First-principles data

| formula | symmetry | case | method | largest local spin magnetic moment μ_spin [Bohr magnetons] |
|---|---|---|---|---|
| MnBiSbTe4 | R3m, No. 160 | freestanding sheet, number of layers: 2 | r2SCAN meta-GGA | 4.320 |
| CuCrS2 | R3m, No. 160 | (11-20) surface, t_film = 6.9 Å | DFT (PBEsol) | 2.673 |